Calculated properties

Ca2NiO4 [I4/mmm, no. 139], ferromagnetic
functional: RPA@r2SCAN
enthalpy of formation: -2.2 eV/atom

HgMnSeTe [P3m1, no. 156]
functional: SevenNet-0 (machine-learned potential)
enthalpy of formation: -0.2 eV/atom